DFT (r2SCAN) gives HfPd (Pm-3m) (remark: metallic, and in good metals electrons carry most of the heat) a bulk modulus divided by modulus of rigidity of 5.71, a compressional wave velocity of 3.92 km/s, a sound velocity vT (shear mode) of 1.48 km/s, an average speed of sound of 1.68 km/s, a θD of 190 K and a theoretical minimum κL of 0.55 W/m-K.

DFT (r2SCAN) gives Hf10Ga6N (P-31m) (remark: metallic, and in good metals electrons carry most of the heat) a bulk modulus divided by modulus of rigidity of 1.83, a compressional wave velocity of 4.47 km/s, a sound velocity vT (shear mode) of 2.52 km/s, an average speed of sound of 2.80 km/s, a θD of 317 K and a theoretical minimum κL of 0.77 W/m-K.

DFT (r2SCAN) predicts that tetragonal V4WMo4 (I4/mmm, tetragonal) (remark: metallic, and in good metals electrons carry most of the heat) has a bulk modulus divided by modulus of rigidity of 3.09, a compressional wave velocity of 5.98 km/s, a sound velocity vT (shear mode) of 2.84 km/s, an average speed of sound of 3.20 km/s, a θD of 391 K and a theoretical minimum κL of 1.1 W/m-K.

r2SCAN+rVV10 gives AgTeSe2 (Pmn21) (remark: metallic, and in good metals electrons carry most of the heat) a bulk modulus divided by modulus of rigidity of 2.38, a compressional wave velocity of 2.74 km/s, a sound velocity vT (shear mode) of 1.42 km/s, an average speed of sound of 1.59 km/s, a θD of 159 K and a theoretical minimum κL of 0.35 W/m-K.